Computed values

BaSbO3 (R-3) by perturbation theory for the dielectric response (r²SCAN) → ε∞ (polaron model input) 6.02